DFT results

We ran r2SCAN+D3(BJ) on LuSbI6 (C2) and found that its formation energy is -1.24 eV/atom.
We ran r2SCAN+D3(BJ)-ATM on LaSc3I4Br4 (Cm) and found that its formation energy is -1.77 eV/atom.
When Pd2InGa (P4/mmm) is calculated with vdW-DF-cx (remark: doubtful: it includes the strain energy of another functional's geometry), the formation energy is -0.55 eV/atom.
When InAl4N2P3 (R3m) is calculated with PBEsol, the formation energy is -0.49 eV/atom.